Simulation summary

Q: What does DFT (PBEsol) give for BaSrHfNbO6 (space group F-43m) (remark: doubtful)?
A: The density of states within about 0.4 eV of the Fermi level is 0.210 states/eV per atom.